First-principles data

compound  theory  remark  result
the reaction Si2H6* → 2 SiH3* on Mo(111)  RPBE//rev-vdW-DF2  it probably has a faster way to split  activation energy from the adsorbed reactant 0.04 eV; transition-state energy relative to the gas-phase reactant -1.01 eV
Ru(CH3)Cl3* fragmentation step giving RuCl3* + CH3* on an Ru(0001) slab  rev-vdW-DF2  this method missed its lab check; further bonds break past the saddle  activation energy from the adsorbed reactant 0.46 eV